DFT results

GGA-PBEsol gives intermetallic Fe5CoZn2 in Pbam, no. 55 (remark: doubtful: two programs disagree under PBEsol) a spin polarization P close to the Fermi level of -21.27 %.

r2SCAN+D3(BJ) gives VNb2WSe8 (vanadium niobium tungsten selenide) in Pmm2, no. 25 (remark: doubtful) a spin polarization P close to the Fermi level of -18.26 %.

GGA-PBEsol predicts that Tm2PdPtAs2 in P-4m2 has a spin polarization P close to the Fermi level of -89.19 % and a largest local magnetic moment (spin contribution) of 1.536 μB.

LDA predicts that NbMoTi2O8 (niobium molybdenum titanium oxide) in C222, no. 21 (-4.5% biaxial strain in the (001) plane) has a spin polarization P close to the Fermi level of 23.60 % and a largest local magnetic moment (spin contribution) of 0.956 μB.